Simulation summary

DFT (r2SCAN) predicts that an In atom (bonded to 5 O; 3.97 Å from the defect) at an O vacancy holding two H (charge 0; as two H on metals; the missing O was bonded to 3 In; nearest metals In at 1.8 Å, In at 2.3 Å, In at 2.4 Å, In at 3.1 Å and In at 3.3 Å) in In-Zn-O in the amorphous phase (In:Zn at. ratio 5:1) (remark: not checked against measurements; a learned potential made the glass; with the core hole its sign may differ) has an In 1s binding energy shift without final-state effects, relative to the In average in the defect-free film of 0.15 eV and a defect-induced initial-state shift in the In 1s binding energy of the same atom of -0.12 eV. DFT (r2SCAN) gives an In atom (bonded to 5 O; 3.21 Å from the defect) at interstitial H (charge -1; as H on metal; nearest metals Zn at 1.6 Å, In at 2.4 Å, Ga at 2.9 Å, In at 3.0 Å and In at 3.0 Å) in amorphous oxide with a metal composition of In:Ga:Zn = 4:1:1 (remark: not checked against measurements; a learned potential made the glass; usually not the lowest form at this charge; without the cell's charged background, about 0.2 eV higher per unit of positive charge; with the core hole its sign may differ) an In 1s binding energy shift without final-state effects, relative to the In average in the defect-free film of -0.11 eV and a defect-induced initial-state shift in the In 1s binding energy of the same atom of -0.01 eV. DFT (r2SCAN) gives an In atom (bonded to 6 O and 1 H; to 6 O without the defect; 2.32 Å from the defect) at interstitial H (charge -1; as H on metal; nearest metals Zn at 1.7 Å, Ga at 2.0 Å, In at 2.2 Å, In at 2.3 Å and Zn at 2.9 Å) in amorphous oxide with a metal composition of In:Ga:Zn = 2:3:1 (remark: not checked against measurements; a learned potential made the glass; usually not the lowest form at this charge; without the cell's charged background, about 0.2 eV higher per unit of positive charge; with the core hole its sign may differ) an In 1s binding energy shift without final-state effects, relative to the In average in the defect-free film of -0.40 eV and a defect-induced initial-state shift in the In 1s binding energy of the same atom of 0.13 eV. DFT (r2SCAN) predicts that an In atom (bonded to 6 O; 3.29 Å from the defect) at an O vacancy with two H 4.3 Å away (charge 0; as two H on metals; the missing O was bonded to 4 In; the metals nearest to the vacant site are In at 2.2 Å, In at 2.7 Å, In at 2.7 Å, In at 2.9 Å and Zn at 3.0 Å) in In-Zn-O in the amorphous phase (In:Zn at. ratio 1:2) (remark: not checked against measurements; a learned potential made the glass; includes a lasting rearrangement of the glass; with the core hole its sign may differ) has an In 1s binding energy shift without final-state effects, relative to the In average in the defect-free film of -0.06 eV and a defect-induced initial-state shift in the In 1s binding energy of the same atom of -0.09 eV.